Simulation summary

porous organosilicate glass (SiCOH) with two methyl groups to three Si (modelled as Si27C18O45H54), reaction Si-CH3 + H2S → Si-SH + CH4 of one molecule with one Si-CH3 bond, at one 1.84 Å bond picked for a low transition state, with the attacked Si bonded to 3 O and 1 C, and the leaving C to 3 H and 1 Si at angles of 111°, 111° and 111° to the bond by PBE0-D3(BJ) on r2SCAN+rVV10 geometries (remark: not checked against measurements; the glass is a bond-switching model) => encounter complex energy relative to the infinitely separated molecule and glass -0.43 eV
individual Mo adatom at the Co(0001) B-step with triangular microfacets by transition-state theory on r2SCAN+rVV10 with RPBE's prefactor (remark: this method missed its lab check on barriers) => intralayer hop rate per path on the terrace, 25 °C 3e+08 s⁻¹, intralayer hop rate per path on the terrace, 100 °C 1.9e+09 s⁻¹, intralayer hop rate per path on the terrace, 250 °C 1.6e+10 s⁻¹, intralayer hop rate per path on the terrace, 400 °C 5.2e+10 s⁻¹